Task: estimate the DFT (r2SCAN) result for 3R-molybdenum sulfoselenide.
Answer: refractive index for light polarized perpendicular to the c axis 3.949 and refractive index n_c (E ∥ c) 2.547

Q: What does r2SCAN and r2SCAN+rVV10 give for ordered Mg0.5Cd0.5Se in Pmc21?
A: The n (E ∥ a) is 2.262, the refractive index n_b (E ∥ b) is 2.253 and the refractive index n_c (E ∥ c) is 2.273.

Task: estimate the DFT (r2SCAN) result for AlGa2N3 in Imm2.
Answer: n (E ∥ a) 2.238, refractive index n_b (E ∥ b) 2.238 and refractive index n_c (E ∥ c) 2.235

Q: What does DFT (r2SCAN) give for Sr5OS4 in I4?
A: The refractive index for light polarized perpendicular to the c axis is 2.047 and the refractive index n_c (E ∥ c) is 2.049.

Q: What does DFT (r2SCAN) give for AgCuGa2O4 in P-6m2?
A: The refractive index for light polarized perpendicular to the c axis is 2.418 and the refractive index n_c (E ∥ c) is 2.227.

Task: estimate the DFT (r2SCAN) result for ordered Ge0.25Si0.75O2 in P3221.
Answer: refractive index for light polarized perpendicular to the c axis 1.578 and refractive index n_c (E ∥ c) 1.590

Task: estimate the r2SCAN and r2SCAN+rVV10 result for MgBeTe2 in P-4m2.
Answer: refractive index for light polarized perpendicular to the c axis 2.438 and refractive index n_c (E ∥ c) 2.431

Task: estimate the DFT (r2SCAN) result for SrHfSi2O7 in C2.
Answer: refractive index with the optical electric field at polar angle 19° from the z-axis and azimuthal angle 180° from the x-axis 1.741, refractive index n_b (E ∥ b) 1.774 and refractive index with the optical electric field at polar angle 71° from the z-axis and azimuthal angle 0° from the x-axis 1.788

Q: What does DFT (r2SCAN) give for Ag2BaSiSe3S in Cm?
A: The refractive index with the optical electric field at polar angle 86° from the z-axis and azimuthal angle 180° from the x-axis is 2.380, the refractive index with the optical electric field at polar angle 4° from the z-axis and azimuthal angle 0° from the x-axis is 2.596 and the refractive index n_b (E ∥ b) is 2.612.

Q: What does DFT (r2SCAN) give for GaAg2BO4 in I-4?
A: The refractive index for light polarized perpendicular to the c axis is 2.135 and the refractive index n_c (E ∥ c) is 2.100.

Q: What does DFT (r2SCAN) give for orthorhombic copper cadmium germanium sulfide?
A: The n (E ∥ a) is 2.721, the refractive index n_b (E ∥ b) is 2.821 and the refractive index n_c (E ∥ c) is 2.844.

Q: What does DFT (r2SCAN) give for Cu2CaSiS4 in I-42m?
A: The refractive index for light polarized perpendicular to the c axis is 2.510 and the refractive index n_c (E ∥ c) is 2.415.

Task: estimate the DFT (r2SCAN) result for Zn2Sn2AsP3 in C2.
Answer: refractive index with the optical electric field at polar angle 12° from the z-axis and azimuthal angle 0° from the x-axis 3.322, refractive index n_b (E ∥ b) 3.341 and refractive index with the optical electric field at polar angle 78° from the z-axis and azimuthal angle 180° from the x-axis 3.367

Task: estimate the r2SCAN and r2SCAN+rVV10 result for MoV2O8 in Cmm2.
Answer: n (E ∥ a) 2.577, refractive index n_b (E ∥ b) 2.649 and refractive index n_c (E ∥ c) 1.972

Q: What does DFT (r2SCAN) give for ordered Mg0.5Zn0.5O in I-42d?
A: The refractive index for light polarized perpendicular to the c axis is 1.846 and the refractive index n_c (E ∥ c) is 1.858.

Task: estimate the DFT (r2SCAN) result for Zn2GeSe4 in I-42m.
Answer: refractive index for light polarized perpendicular to the c axis 2.566 and refractive index n_c (E ∥ c) 2.633

Q: What does DFT (r2SCAN) give for AlCuGeTe4 in I-4?
A: The refractive index for light polarized perpendicular to the c axis is 3.474 and the refractive index n_c (E ∥ c) is 3.420.

Q: What does DFT (r2SCAN) give for Sr5CaAl2O8F2 in Fmm2?
A: The n (E ∥ a) is 1.791, the refractive index n_b (E ∥ b) is 1.785 and the refractive index n_c (E ∥ c) is 1.791.

Q: What does DFT (r2SCAN) give for austinite (calcium zinc arsenate hydroxide)?
A: The n (E ∥ a) is 1.796, the refractive index n_b (E ∥ b) is 1.790 and the refractive index n_c (E ∥ c) is 1.820.
When CaZn(AsO4)(OH) (P212121) is measured, the refractive index is 1.759 (austinite, at 589 nm, least principal value).

Task: estimate the DFT (r2SCAN) result for BaSr3Ti4O12 in I4mm.
Answer: refractive index for light polarized perpendicular to the c axis 2.373 and refractive index n_c (E ∥ c) 2.301

Task: estimate the r2SCAN and r2SCAN+rVV10 result for SnZnMgSe4 in I-4.
Answer: refractive index for light polarized perpendicular to the c axis 2.464 and refractive index n_c (E ∥ c) 2.560

Q: What does DFT (r2SCAN) give for Al4CdAs4S in R3m?
A: The refractive index for light polarized perpendicular to the c axis is 2.765 and the refractive index n_c (E ∥ c) is 2.781.

Q: What does DFT (r2SCAN) give for RbZn2BO3Cl2 in R32?
A: The refractive index for light polarized perpendicular to the c axis is 1.548 and the refractive index n_c (E ∥ c) is 1.544.

Task: estimate the DFT (r2SCAN) result for C12H24Br2CaN6O7 in C2.
Answer: refractive index with the optical electric field at polar angle 32° from the z-axis and azimuthal angle 0° from the x-axis 1.542, refractive index n_b (E ∥ b) 1.629 and refractive index with the optical electric field at polar angle 58° from the z-axis and azimuthal angle 180° from the x-axis 1.655